Simulation summary

crystal, system, theory, remark, "average back-bond ICOHP to Ge before surface modification (bonds that stay intact, surface Ge that receives 1 added F) [eV]", "average back-bond ICOHP to Ge after surface modification (unbroken bonds, surface Ge with 1 added F) [eV]"
"Ge(100)-(2×1), with one H on each dimer atom, after replacing 1.6 H per nm² by F", 1.28 nm² cell, r²SCAN+rVV10, from a provisional projection, -5.08, -5.14